Computed values

hexagonal Nb₃Ag₂ [P6₃/mmc, hexagonal] was studied in DFT (PBEsol), where its heat of formation equals 0.80 eV atom⁻¹.

Within WC, hexagonal Ni₆HfGe₄ [P-6m2, hexagonal] is found to have a heat of formation of -0.42 eV atom⁻¹.

Within HISS, tetragonal Ca₂NiO₃Br [P4/nmm, tetragonal] is found to have a largest on-site spin moment of 0.797 μ_B.

Within r2SCAN+rVV10, trigonal ordered ZrSe₁.₆Te₀.₄ [P3m1, trigonal] (-3% biaxial strain parallel to (0001)) is found to have a volume per atom of 25.6 Å³/atom.

Within rMS-RPBEl, monoclinic AuCl₃ [P2₁/c, monoclinic] (+2.25% biaxial strain parallel to (001)) is found to have a median photon energy of the optical transitions of 4.813 eV.

Within rev-vdW-DF2, rhombohedral MoS₂ (sheared by +4.5% between the [11-20] and [0001] axes) (remark: doubtful) is found to have an average electron effective mass of 0.65 m0. Experiment gives MoS2 (P63/mmc) an electron mass of 0.85 m_e (approximate, electron-doped surface layer, density of order 1e13 cm-2, ARPES).

monoclinic Fe₂Au₆Ag [C2/m, monoclinic] was studied in PBEsol+DMFT, where its highest long-lived on-site d-electron moment in the paramagnetic (PM) phase equals 2.753 μ_B and its largest unscreened (instantaneous) d-shell local moment equals 2.853 μ_B.

cubic NiCu [Pm-3m, cubic] was studied in mBEEF, where its heat of formation equals 0.12 eV atom⁻¹.

Within hybrid DFT (HSE06), orthorhombic CdP₂ (at 4 GPa) is found to have a distance from phosphorus to the furthest atom in its first coordination sphere of 2.171 Å and a ΔV/V_0 of -5.522 %.

Within r2SCAN+D3(BJ)-ATM, orthorhombic C₁₂H₈O₄S₄ [C222₁, orthorhombic] ((001) plane strained biaxially by +2.4%, remaining dimensions unchanged) is found to have an energy relative to the unstrained structure of 1.793 meV per atom and an average in-plane stress (tensile positive) of 0.908 GPa.

tetragonal CsClF [I4/mmm, tetragonal] was studied in DFT (PBEsol), where its calculated minimum direct band gap equals 3.275 eV.

Within DFT (r2SCAN), tetragonal NaLaTi₂O₆ [P4/mmm, tetragonal] (under uniaxial strain of -0.8% in the [110] direction) is found to have an energy relative to the unstrained structure of 0.690 meV per atom and a uniaxial stress (tension positive) of -2.149 GPa.